harmonic transition-state theory on optB88-vdW//rev-vdW-DF2 gives surface decomposition of C₂H₄* to CH₂CH* + H* on the Si termination of Mo₅Si₃(110) (remark: the same calculation in rev-vdW-DF2 missed its lab check on barriers) a log10 of the forward rate constant in s⁻¹ (200 °C) of 4.7, a log10 of the forward rate constant in s⁻¹ (300 °C) of 6.0, a log10 of the forward rate constant in s⁻¹ (400 °C) of 7.0, a log10 of the backward rate constant in s⁻¹ (300 °C, per site at unit coverages) of 7.0 and a log10 of the reaction probability per collision from the gas (300 °C) of 0.0.
harmonic transition-state theory on r2SCAN+rVV10//rev-vdW-DF2 predicts that the reaction Al(CH₃)₂ClI* + ScI₂* → Al(CH₃)ClI* + Sc(CH₃)I₂* on the Al/Sc-terminated Al₃Sc(111) surface (remark: the same calculation in rev-vdW-DF2 missed its lab check on barriers; close to its periodic image, so may depend on the cell's size; the barrier may be too low, as DFT didn't follow the whole path; a lower minimum lies just before the saddle; only an estimate, as no saddle converged) has a log10 of the forward rate constant in s⁻¹ (200 °C, per site at unit coverages) of 1.0, a log10 of the forward rate constant in s⁻¹ (300 °C, per site at unit coverages) of 3.1 and a log10 of the forward rate constant in s⁻¹ (400 °C, per site at unit coverages) of 4.5.
harmonic transition-state theory on optB88-vdW//rev-vdW-DF2 gives the reaction Ni(CH2CHCH2)* → Ni(CH2CHCH)* + H* on Al/Ni-terminated NiAl(110) precovered with 6.4 Al(CH3) per nm² (0.94 nm² cell) (remark: the same calculation in rev-vdW-DF2 missed its lab check on clean surfaces' barriers; the layer rearranges into a higher form than its reference, and a lower one may exist) a log10 of the forward rate constant in s⁻¹ (200 °C) of 1.0, a log10 of the forward rate constant in s⁻¹ (300 °C) of 3.1 and a log10 of the forward rate constant in s⁻¹ (400 °C) of 4.5.
harmonic transition-state theory on RPBE//rev-vdW-DF2 gives the reaction NiCl2* → NiCl* + Cl* on Si-terminated NiSi2(111) (remark: it probably has a faster way to split) a log10 of the forward rate constant in s⁻¹ (200 °C) of 12.7, a log10 of the forward rate constant in s⁻¹ (300 °C) of 12.6, a log10 of the forward rate constant in s⁻¹ (400 °C) of 12.5, a log10 of the backward rate constant in s⁻¹ (300 °C, per site at unit coverages) of 4.4 and a log10 of the reaction probability per collision from the gas (300 °C) of 0.0.
harmonic transition-state theory on r2SCAN+rVV10//rev-vdW-DF2 gives CH₂CC dissociation into CH₂ and C2 on the Si-terminated (011) surface of MnP-type RhSi (lattice axes b < a < c) (remark: the same calculation in rev-vdW-DF2 missed its lab check on barriers) a log10 of the forward rate constant in s⁻¹ (200 °C) of -1.0, a log10 of the forward rate constant in s⁻¹ (300 °C) of 1.5, a log10 of the forward rate constant in s⁻¹ (400 °C) of 3.3 and a log10 of the backward rate constant in s⁻¹ (300 °C, per site at unit coverages) of 6.2.
harmonic transition-state theory on optB88-vdW//rev-vdW-DF2 gives the loss of one Cl atom from adsorbed SiHCl₂ to the Cu(111) surface, leaving SiHCl* and Cl* (remark: the same calculation in rev-vdW-DF2 missed its lab check on barriers) a log10 of the forward rate constant in s⁻¹ (200 °C) of 10.2, a log10 of the forward rate constant in s⁻¹ (300 °C) of 10.7, a log10 of the forward rate constant in s⁻¹ (400 °C) of 11.1 and a log10 of the backward rate constant in s⁻¹ (300 °C, per site at unit coverages) of 10.6.
harmonic transition-state theory on optB88-vdW//rev-vdW-DF2 predicts that the reaction Ru(dmpd)2* → Ru(dmpd)* + dmpd* on Ru(10-11) (dmpd: 2,4-dimethylpentadienyl) (remark: the same calculation in rev-vdW-DF2 missed its lab check on barriers; the path may rise further; only an estimate, as no saddle converged) has a log10 of the forward rate constant in s⁻¹ (200 °C) of 8.1, a log10 of the forward rate constant in s⁻¹ (300 °C) of 8.9, a log10 of the forward rate constant in s⁻¹ (400 °C) of 9.4, a log10 of the backward rate constant in s⁻¹ (300 °C, per site at unit coverages) of -28.0 and a log10 of the reaction probability per collision from the gas (300 °C) of 0.0.
harmonic transition-state theory on RPBE//rev-vdW-DF2 predicts that the reaction Rh(hfac)* → Rh(CF3C(O)CC(CF3)O)* + H* on Rh(211) (hfac: hexafluoroacetylacetonate) has a log10 of the forward rate constant in s⁻¹ (200 °C) of -1.9, a log10 of the forward rate constant in s⁻¹ (300 °C) of 0.7, a log10 of the forward rate constant in s⁻¹ (400 °C) of 2.5 and a log10 of the backward rate constant in s⁻¹ (300 °C, per site at unit coverages) of -1.2.
harmonic transition-state theory on RPBE//rev-vdW-DF2 predicts that the reaction Co(acac)2* + H* → Co(acac)* + Hacac* on Co/Si-terminated CoSi(100) (Hacac: acetylacetone (enol), acac: acetylacetonate) (remark: DFT didn't follow the whole path) has a log10 of the forward rate constant in s⁻¹ (200 °C, per site at unit coverages) of 2.0, a log10 of the forward rate constant in s⁻¹ (300 °C, per site at unit coverages) of 4.2, a log10 of the forward rate constant in s⁻¹ (400 °C, per site at unit coverages) of 5.7 and a log10 of the backward rate constant in s⁻¹ (300 °C, per site at unit coverages) of 3.5.
harmonic transition-state theory on RPBE//rev-vdW-DF2 predicts that the surface reaction Ti(NH)Br₃(ads) + H(ads) → Ti(NH)Br₂(ads) + HBr(ads) on N/Ti-terminated TiN(100) (remark: freeing the products takes more than this barrier; a reactant or product has no intact minimum) has a log10 of the forward rate constant in s⁻¹ (200 °C, per site at unit coverages) of -5.4, a log10 of the forward rate constant in s⁻¹ (300 °C, per site at unit coverages) of -2.1 and a log10 of the forward rate constant in s⁻¹ (400 °C, per site at unit coverages) of 0.3.
harmonic transition-state theory on rev-vdW-DF2 gives SiH₃N(CH₃)₂* → N(CH₃)₂* + SiH₃* on Si-terminated IrSi(011) (b < a < c) (remark: this method missed its lab check on barriers; a pose with a barely broken bond is lower; it probably has a faster way to split; only an estimate, as no saddle converged) a log10 of the forward rate constant in s⁻¹ (200 °C) of 11.0, a log10 of the forward rate constant in s⁻¹ (300 °C) of 11.3 and a log10 of the forward rate constant in s⁻¹ (400 °C) of 11.5.
harmonic transition-state theory on optB88-vdW//rev-vdW-DF2 predicts that surface decomposition of SiBr₂Cl* to SiBr₂* + Cl* on the Si termination of Mo₃Si(110) (remark: the same calculation in rev-vdW-DF2 missed its lab check on barriers) has a log10 of the forward rate constant in s⁻¹ (200 °C) of 8.3, a log10 of the forward rate constant in s⁻¹ (300 °C) of 9.1, a log10 of the forward rate constant in s⁻¹ (400 °C) of 9.6 and a log10 of the backward rate constant in s⁻¹ (300 °C, per site at unit coverages) of 11.0.
harmonic transition-state theory on rev-vdW-DF2 predicts that the reaction SiN(C(CH3)(NCH3))(CH3)* → Me-amd* + Si* on Sc/Si-terminated ScSi(010) (axes c < a < b) (Me-amd: N,N'-dimethylacetamidinate) (remark: this method missed its lab check on barriers; the program warned about an electronic state) has a log10 of the forward rate constant in s⁻¹ (200 °C) of 12.0, a log10 of the forward rate constant in s⁻¹ (300 °C) of 12.1, a log10 of the forward rate constant in s⁻¹ (400 °C) of 12.2 and a log10 of the backward rate constant in s⁻¹ (300 °C, per site at unit coverages) of 2.0.
harmonic transition-state theory on rev-vdW-DF2 predicts that the reaction CH3CHO* → CH3CO* + H* on Ir(211) (remark: this method missed its lab check on barriers) has a log10 of the forward rate constant in s⁻¹ (200 °C) of 13.0, a log10 of the forward rate constant in s⁻¹ (300 °C) of 13.0, a log10 of the forward rate constant in s⁻¹ (400 °C) of 13.0, a log10 of the backward rate constant in s⁻¹ (300 °C, per site at unit coverages) of 4.4 and a log10 of the reaction probability per collision from the gas (300 °C) of 0.0.
harmonic transition-state theory on rev-vdW-DF2 predicts that the reaction SiOCH(CH3)2* → CH3CH(CH3)O* + Si* on Si-terminated C54-TiSi2(111) (remark: this method missed its lab check on barriers) has a log10 of the forward rate constant in s⁻¹ (200 °C) of 3.3, a log10 of the forward rate constant in s⁻¹ (300 °C) of 4.8 and a log10 of the forward rate constant in s⁻¹ (400 °C) of 6.0.
harmonic transition-state theory on RPBE//rev-vdW-DF2 predicts that the reaction Mo(PhEt)2* → Mo(cyclo[C(CHCH3)CHCHCHCHCH])(PhEt)* + H* on Mo(110) precovered with 0.6 PhEt per nm² (1.75 nm² cell, PhEt: ethylbenzene) (remark: may be too fast, as any rise to the separated fragments isn't counted; the reactant is unbound in this method, so this means little) has a log10 of the forward rate constant in s⁻¹ (200 °C) of 12.0, a log10 of the forward rate constant in s⁻¹ (300 °C) of 12.2 and a log10 of the forward rate constant in s⁻¹ (400 °C) of 12.4.